First-principles data

DFT-HSE06 gives an oxygen vacancy in an O-excess (5.6 nm⁻²) stack of monoclinic HfO2(010) between Mo(110) electrodes (interface #1, 9.4 Å from the electrode's outermost atomic layer, in the monoclinic phase of HfO2, CN = 4 (Hf), 9.4×10¹³/cm²) (remark: one site in one model) a stable charge state for E_F at the electrode Fermi level of 0.00 e, a Bader electron transfer from the defect to the electrode of 0.01 and a nearest Hf-Hf distance spanning the vacancy of 3.40 Å.

LAK predicts that interstitial O atom in a TaN(001)/amorphous HfO2/TaN(001) structure with 4.8 O/nm² added (9.7 Å from the electrode's outermost atomic layer at interface 1, in the amorphous HfO2, 8.0×10¹³ cm⁻²) (remark: one site in one model) has a stable charge state for E_F at the electrode Fermi level of -2 e, a Bader electron transfer from the defect to the electrode of -0.91 and a Bader effective charge of the O atom (negative = electrons gained) of -1.35 e.

LAK gives an O vacancy in a stack of monoclinic HfO2(010) between TiN(001) electrodes with 3.7 more O per nm² (10.0 Å from the electrode's outer plane at interface 1, in the monoclinic HfO2, at a site bonded to 3 Hf, 9.4×10¹³ per cm²) (remark: one site in one model; another charge is nearly as low) a stable charge state for E_F at the electrode Fermi level of 1 e and a Bader electron transfer from the defect to the electrode of 0.58.

DFT-HSE06 gives substitutional Al at the Zr site in an amorphous ZrO2 stack between TiN(001) electrodes with 5.2 extra O/nm² (8.4 angstrom from the electrode's outer atomic plane at interface no. 1, inside non-crystalline ZrO2, bonding partners 6 O, 8.6×10¹³ per square centimetre) (remark: one site in one model) a stable charge state for E_F at the electrode Fermi level of -1 e, a Bader electron transfer from the defect to the electrode of -0.36, a minimum bond length at the Al atom (Al–O bond) of 1.75 Å and a Bader effective charge of the Al atom (negative = electrons gained) of 2.57 e.